| Formula | Space group | Case | Functional | Remark | Lowest stable charge [e] |
|---|---|---|---|---|---|
| InAl3As4 | P-43m | Co incorporated on the Al sublattice, an ordered alloy | HSE06 hybrid DFT | this method missed its lab check | -1 |